{"compound": "AuSbTe", "space_group": "P-1", "system": "(010) slab", "method": "r2SCAN+rVV10", "electron work function [eV]": 4.6}
{"compound": "Be2Si2AsP3", "space_group": "C2", "method": "hybrid DFT (HSE06)", "calculated energy band gap [eV]": 1.6}